Computed values

Crystal	Symmetry	System	experimental value	Theory	Calculated bandgap energy [eV]
Cd₃SeSnTe₃	#160	lattice fixed to that of Cd₃ZnSeTe₃	-	DFT-HSE06	0.80
Cd7ZnS8	P3m1	-	-	DD-RSH-CAM	2.77
magnesium monosulfide	#136	-	-	DFT-PBEsol	3.29
CH5NO2	Pc	at 1 GPa	-	DFT (LDA)	4.12
Br₂ClI	#12	ε_biax = -3% in the (001) plane	-	GLLB-SC	2.32
LaTe2	C2/m	+1.5% uniaxial strain along [100], other dimensions held	-	DFT-PBEsol	0.45
Rb2Li4PSb	Pmm2	on the lattice of Cs2Li4PSb	-	optPBE-vdW	0.35
C₃Ta₂Ti	#71	lattice fixed to that of HfTa₂C₃	-	DFT-HSE06	0.00
CdTe₃Zn₂	#9	-	-	GW (G0W0@r²SCAN)	2.14
AlHI	#71	-	-	M05-2X	3.07
AlHfZn	#107	lattice fixed to that of MgHfZn	-	DFT-HSE06	0.00
IrMo₂Nb	#131	-	-	DFT-HSE06	0.00
Ruddlesden-Popper Ba₂O₄Zr	#139	-	-	GW (G0W0@PBEsol)	4.73
Cd₃MgS₃Se	#156	ε_biax = -2.4% in the (0001) plane	-	DFT-PBEsol	0.88
B₈V₃Zr	#191	-	-	DFT-HSE06	0.00
Ca2GaIO6	R3	-	-	BLYP	3.31
calcium monophosphide	#187	-	-	SCAN0	1.83
Ag₂Mg₃Zn	#65	-	-	DFT-r2SCAN	0.00
molybdenum monocarbide	#11	-	MoC (phase not stated): band gap 0 eV (a metal, no gap)	LDA (VWN)	0.00
In2AlGaSe6	P1	-	-	B1WC	1.92
SeTe₂	#160	-	-	HSE06+D3(BJ)	0.76
In3GaP2As2	Amm2	-	-	DFT-HSE06	0.77
BaYAgS2Se	Cmcm	-	-	optB86b-vdW	1.51
N₂SrTa	#166	-	-	AM05	0.00